First-principles data

Q: What does r2SCAN+rVV10 give for KVOBr4 (C2)?
A: The potassium 3p occupation number per atom is 6.0, the band center ε_3p − E_VBM of occupied K states is -12.04 eV, the vanadium 3d occupation number per atom is 3.2, the band center ε_3d − E_VBM of occupied V states is -3.32 eV, the oxygen 2p occupation number per atom is 4.5 and the band center ε_2p − E_VBM of occupied O states is -4.10 eV.

Task: estimate the r²SCAN result for VSc2C2 (C2/c, #15).
Answer: bulk elastic modulus 141 GPa